{"formula": "monoclinic GeNi₂", "sg": "P2₁/m, No. 11", "xc": "r2SCAN meta-GGA", "width of the photon-energy range with hyperbolic dispersion [eV]": 0.00, "mean interband ε″ (800–2500 nm)": 47}
{"formula": "Mg2In6Ga", "sg": "C2/m", "xc": "r2SCAN meta-GGA", "width of the photon-energy range with hyperbolic dispersion [eV]": 0.00, "mean interband ε″ (800–2500 nm)": 101}
{"formula": "rhombohedral CrTa₁₂", "sg": "R3̄m, No. 166", "xc": "r2SCAN meta-GGA", "width of the photon-energy range with hyperbolic dispersion [eV]": 0.00, "mean interband ε″ (800–2500 nm)": 45}
{"formula": "trigonal Al₂O₉Sr₃Ti", "sg": "P3̄m1, No. 164", "xc": "r2SCAN meta-GGA", "width of the photon-energy range with hyperbolic dispersion [eV]": 0.00, "mean interband ε″ (800–2500 nm)": 2.8}
{"formula": "Ca4BiAsN", "sg": "Cmcm", "xc": "r2SCAN+rVV10", "width of the photon-energy range with hyperbolic dispersion [eV]": 0.13, "mean interband ε″ (800–2500 nm)": 9.9}
{"formula": "orthorhombic AlGa₂Pd₅", "sg": "Pbam, No. 55", "xc": "r2SCAN meta-GGA", "width of the photon-energy range with hyperbolic dispersion [eV]": 0.00, "mean interband ε″ (800–2500 nm)": 53}
{"formula": "hexagonal Cu₃Fe", "sg": "P6̄m2, No. 187", "xc": "r2SCAN meta-GGA", "width of the photon-energy range with hyperbolic dispersion [eV]": 0.00, "mean interband ε″ (800–2500 nm)": 28}
{"formula": "orthorhombic Hf₂Rh₃Zr₃", "sg": "Immm, No. 71", "xc": "r2SCAN meta-GGA", "width of the photon-energy range with hyperbolic dispersion [eV]": 0.00, "mean interband ε″ (800–2500 nm)": 47}
{"formula": "tetragonal CaScZn₂", "sg": "P4/mmm, No. 123", "xc": "r2SCAN meta-GGA", "width of the photon-energy range with hyperbolic dispersion [eV]": 0.00, "mean interband ε″ (800–2500 nm)": 22}
{"formula": "orthorhombic Au₂Mg₃Zr", "sg": "Pmc2₁, No. 26", "xc": "r2SCAN meta-GGA", "width of the photon-energy range with hyperbolic dispersion [eV]": 0.00, "mean interband ε″ (800–2500 nm)": 53}
{"formula": "rhombohedral BaCuGaZn", "sg": "R3m, No. 160", "xc": "r2SCAN meta-GGA", "width of the photon-energy range with hyperbolic dispersion [eV]": 0.00, "mean interband ε″ (800–2500 nm)": 28}
{"formula": "monoclinic AuGa₂Mg₂", "sg": "C2/m, No. 12", "xc": "r2SCAN meta-GGA", "width of the photon-energy range with hyperbolic dispersion [eV]": 0.00, "mean interband ε″ (800–2500 nm)": 41}
{"formula": "orthorhombic AgGa₃Mg₄", "sg": "Pmma, No. 51", "xc": "r2SCAN meta-GGA", "width of the photon-energy range with hyperbolic dispersion [eV]": 0.00, "mean interband ε″ (800–2500 nm)": 57}
{"formula": "tetragonal Ga₂Rh₄ScY", "sg": "P4/mmm, No. 123", "xc": "r2SCAN meta-GGA", "width of the photon-energy range with hyperbolic dispersion [eV]": 0.00, "mean interband ε″ (800–2500 nm)": 41}
{"formula": "tetragonal Au₂ScZn₄", "sg": "P4₂/mnm, No. 136", "xc": "r2SCAN meta-GGA", "width of the photon-energy range with hyperbolic dispersion [eV]": 0.00, "mean interband ε″ (800–2500 nm)": 45}
{"formula": "orthorhombic AuLaSr", "sg": "Cmcm, No. 63", "xc": "r2SCAN meta-GGA", "width of the photon-energy range with hyperbolic dispersion [eV]": 0.00, "mean interband ε″ (800–2500 nm)": 38}